Hf₂PtSe₃Te₃, neutral tellurium vacancy (site 1 of 3) in a sheet, 27-atom cell, from the pure elements; PBEsol; formation energy E_f 0.76 eV
orthorhombic ScZr₂Co (100) (space group Pnma, #62), 6.2 Å film; r²SCAN; surface energy per unit area 1.84 J/m2
monoclinic ordered Mg₀.₅Hg₀.₅S (space group Cm, #8); HSE06; calculated smallest direct gap 2.043 eV
cubic VWMoRu (space group F-43m, #216), neutral tungsten vacancy, 32-atom cell, from the pure elements; PET-MAD-S 1.6 (machine-learned potential); formation energy E_f 2.36 eV